| formula | symmetry | case | method | remark | highest-frequency Γ mode without LO–TO splitting [1/cm] | experiment |
|---|---|---|---|---|---|---|
| HfZr4N5 | I4/m | - | revPBE | without LO-TO splitting | 486 | - |
| trigonal AlInPSb | P3m1 | - | PET-OMat-S (machine-learned potential) | without LO-TO splitting | 422 | - |
| c-TiS2 | - | - | PET-OMAD-S+D3(BJ) (machine-learned potential) | without LO-TO splitting | 387 | - |
| CsCl-type AgLi | - | - | PET-OMat-S (machine-learned potential) | without LO-TO splitting | 307 | - |
| trigonal Al10NbW | P312 | - | PET-OMat-S (machine-learned potential) | without LO-TO splitting | 372 | - |
| tetragonal TiHfN2 | P4/mmm | - | SevenNet-0 (machine-learned potential) | without LO-TO splitting | 408 | - |
| cubic Si5C3 | P-43m | +3% (001) biaxial strain | PET-OMat-S (machine-learned potential) | without LO-TO splitting | 658 | - |
| cubic CdPtBa2C6 | Fm-3m | - | MACE-MPA-0 (machine-learned potential) | without LO-TO splitting | 610 | - |
| diamond (C) | - | +3.6% (001) biaxial strain | PET-MAD-S 1.6 (machine-learned potential) | without LO-TO splitting | 1243 | unstrained C (diamond, Fd-3m): highest zone-centre phonon = 1332 cm⁻¹ (single crystal, T2g, Raman) |
| GaAlO3 | R-3c | - | GGA-PBEsol | without LO-TO splitting | 711 | - |
| tetragonal Ga2PdPt | P4/mmm | - | AM05 | without LO-TO splitting | 201 | - |
| trigonal Fe2Mn | P-3m1 | biaxially strained by -4.5% in the (0001) plane, cell otherwise fixed | PET-OMat-S (machine-learned potential) | without LO-TO splitting | 268 | - |